First-principles data

HSE06 hybrid DFT gives C replacing O, plus added H, near the interface of an amorphous HfO$_2$ layer on amorphous In$_3$GaZn$_2$O$_8$ (2.5 Å into the amorphous In3GaZn2O8 from interface 1) (remark: one site in one model; the passivant doesn't stay bonded at the defect; its depth differs with its charge) a total spin magnetization in charge state +3 of 0.00 Bohr magnetons.

r2SCAN meta-GGA predicts that an interstitial copper atom in monoclinic HfO$_2$ (charge +1) has a shortest Cu–O interatomic distance of 1.90 Å, a Cu–O stretching force constant for the nearest O atom of 10.3 eV/Å², a 2nd shortest Cu-O interatomic distance around Cu of 1.96 Å, a Cu–O stretching force constant for the 2nd nearest O atom of 6.4 eV/Å², a Cu–O distance (3rd nearest O atom) of 1.97 Å and a Cu–O bond-stretching force constant k (3rd closest O atom) of 7.0 eV/Å².

r2SCAN meta-GGA gives an In atom (bonded to 5 O; to 6 O without the defect; 3.42 Å from the defect) at an O vacancy (charge 0; the missing O was bonded to 1 In and 2 Ga; nearest metals In at 1.4 Å, Ga at 1.5 Å, Ga at 2.5 Å, In at 3.4 Å and Ga at 3.6 Å) in a-InGaO (In:Ga = 1:5) (remark: not checked against measurements; a learned potential made the glass; with the core hole its sign may differ) an initial-state In 1s core-level binding energy shift relative to the In average in the defect-free film of 0.03 eV and an initial-state ΔBE(In 1s) vs. the same atom without the defect of -0.15 eV.

r2SCAN with half a core hole gives the O atom (of those within 4 Å) whose 1s level changes most at an O vacancy (charge +2) in a-InZnO (In:Zn = 2:1) (remark: such values missed their lab check; a learned potential made the glass; some sites aren't minima in HSE06; some sites include a lasting rearrangement of the glass) a ΔE$_{onset}$(O K-edge), defect minus pristine at the same atom, mean of 4 sites bonded to 3 In of -0.27 eV, an E$_{onset}$(defect) − E$_{onset}$(defect-free) for the O K edge of the same atom, averaged over the 9 sites bound to 3 In and 1 Zn of -0.23 eV, a ΔE$_{onset}$(O K-edge), defect minus pristine at the same atom, mean of 12 sites bonded to 4 In of -0.34 eV, a ⟨ΔE$_{centroid}$⟩ (O K-edge XAS, same atom with defect minus without, mean over 35 sites) of -0.19 eV, an O K-edge absorption centroid shift relative to the same atom without the defect, minimum over 35 sites of -0.88 eV and an O K-edge XANES centroid shift vs. the same atom without the defect (max of 35 sites) of 0.39 eV.

DD-PBE0 on HSE06 geometries predicts that the aluminum-beryllium pair ($\mathrm{Al_{C}}$–$\mathrm{Be_{C}}$) in diamond (C) (charge 0, spin 1/2, about Cs symmetry, nucleus: C with 4 C at 1.53 to 1.55 Å, 2.41 Å from the atom with the most spin) has a ¹³C Fermi contact term a of 15.2 MHz, a b(¹³C) (where A∥ = a + 2b) of 4.22 MHz and a Voronoi atomic spin population ρ of 0.030 electrons.

rev-vdW-DF2//r2SCAN+rVV10 gives the reaction O-AlMe2* + H2 → O-AlHMe* + CH4 (co-reactant's ligand exchange; following O-H* + AlMe3 → O-AlMe2* + CH4; the grafted Al is bonded to one O and one OH of the surface) on SiO$_2$(101) (α-cristobalite, 4.9 single silanols/nm²) (1.63 nm² cell) (remark: not checked against measurements; includes a rearrangement after desorption) an E$_{des}$ of the gas-phase product of -0.47 eV.

HSE06 hybrid DFT gives Cl on C's site next to interstitial F in 4H-SiC (P63mc) (4H polytype, charge +1, spin 1/2, on the hexagonal site of C, about C1 symmetry, nucleus: Cl with 4 Si at 2.06 to 2.55 Å and 1 F at 2.18 Å, part of the defect, 2.55 Å from the atom with the most spin) (remark: the isotropic part lacks core polarization; in a test radical the isotropic part was over 25% off the all-electron value) an a$_{iso}$(³⁵Cl) of 69.9 MHz and a ³⁵Cl dipolar hyperfine constant T (A∥ = a$_{iso}$ + 2T) of 2.48 MHz.

HSE06 on r2SCAN+rVV10 geometries predicts that an antiparallel bilayer of CdI2-type PbCl2 in AbC AcB stacking (sites lettered from the bottom, anions in capitals) (remark: not checked against measurements) has an avg. ESP at upper-layer atoms minus avg. ESP at lower-layer atoms of -98.4 mV.

rev-vdW-DF2 gives the reaction BHCl2* → BHCl* + Cl* on Rh(100) (remark: not checked against measurements) a ΔE of reaction with adsorbates at infinite separation of -0.58 eV.

r2SCAN meta-GGA predicts that an O atom (bonded to 3 In and 1 Ga; to 2 In and 1 Ga without the defect; 2.67 Å from the defect) at interstitial H (charge -1; as a hydroxyl; nearest metals Ga at 2.5 Å, In at 2.5 Å, In at 2.9 Å, In at 2.9 Å and Ga at 2.9 Å) in a-InGaO (In:Ga = 2:1) (remark: not checked against measurements; a learned potential made the glass; metals trap two of the electrons, and in HSE06 such forms are almost never as stable as charge +1; includes a lasting rearrangement of the glass; without the cell's charged background, about 0.2 eV higher per unit of positive charge; with the core hole its sign may differ) has an initial-state O 1s core-level binding energy shift relative to the O average in the defect-free film of -0.09 eV and an initial-state ΔBE(O 1s) vs. the same atom without the defect of -0.53 eV.

HSE06 on r2SCAN geometries gives an O atom (bonded to 3 Ga; 2.72 Å from the defect) at interstitial H (charge +1; as a hydroxyl; nearest metals Ga at 2.3 Å, Ga at 2.5 Å, Ga at 2.5 Å, Ga at 2.9 Å and Zn at 3.0 Å) in amorphous mixed oxide of indium, gallium and zinc in the atomic proportions 2:3:1 (remark: such values missed their lab check; a learned potential made the glass; includes a lasting rearrangement of the glass) a ¹⁷O quadrupolar coupling constant C_Q of 6.38 MHz.

PBE0-D3(BJ)/SMD//B3LYP-D4 with no outer waters gives the complex formation step Au(CH$_2$N$_5$)(H$_2$O) + CH$_2$N$_5$⁻ ⇄ Au(CH$_2$N$_5$)$_2$⁻ + H$_2$O in aqueous medium (ligand, in any protonation state: 5-aminotetrazolate) (remark: the same calculation in ωB97M-V/SMD missed its lab check; the method's mean absolute error on like measurements is 10.0 log units) a binding constant expressed as log10 K at 25 °C of 13.9.

r2SCAN+rVV10//rev-vdW-DF2 predicts that solid Co(tmeda)(C3H9SSi)2 (C3H9SSi has SMILES C[Si](C)(C)[S-]) (molecular crystal, space group C2/c, 6 formula units per primitive cell) (remark: the same calculation in rev-vdW-DF2 missed its lab check on differences between like compounds) has an energy of sublimation in the static-lattice approximation of 143.1 kJ mol⁻¹ and an enthalpy of sublimation at 298 K, estimated as the static sublimation energy minus 2RT of 138.1 kJ mol⁻¹.

LDA on r2SCAN+rVV10 geometries predicts that a free-standing (101) slab of polar orthorhombic (Pca21) Hf$_{0.5}$Zr$_{0.5}$O$_2$ with 8 cation layers (polar axis c, Hf and Zr in alternate planes, with 1 HF taken up on each face per 37 Å² cell) (remark: not checked against measurements) has a relative energy of the parent bulk polymorph, referenced to bulk monoclinic P21/c of 43.3 meV per cation.

r2SCAN+rVV10 gives the band of the antisymmetric C-H stretch of CH3 bonded to N (the 3rd highest in wavenumber of 3 such; one mode per cell) at the reacting site after the step Ta(NMe2)5 → Ta(NMe2)4* + NMe2* on pristine Ru(0001) slab (1.0 nm² cell) (remark: not checked against measurements; the product may have lower forms) an IR band intensity per simulation cell (electric field along the surface normal) of 1.2 km/mol.

HSE06-D3(BJ)//r2SCAN+rVV10 gives the reaction AlCl3(g) → AlCl2* + Cl* (dissociative adsorption; the two halves go to the two atoms of one dimer) at whichever two nearby dimer atoms give the lowest path (bare Si and bare Si) on (2×1) reconstruction of clean Si(001) (2.36 nm² cell) (remark: r2SCAN+rVV10 missed its lab check on barriers; the saddle may be that of another motion) an energy barrier relative to the adsorbed reactants of 0.21 eV, a TS energy relative to isolated reactants of -2.13 eV and a reverse barrier of 0.03 eV.